Computed values

[rVV10] VMn2Se3 in Pm: largest spin moment on one atom = 3.249 μB
[vdW-DF-cx] barium lanthanum iron oxide (Ba₂LaFeO₆) in Fm3̄m (remark: not the ground state): largest spin moment on one atom = 2.340 μB